First-principles data

Calculations on KCaI2Br (Cmcm) with DFT (PBEsol) yield an average volume per atom of 36.2 Å3/atom.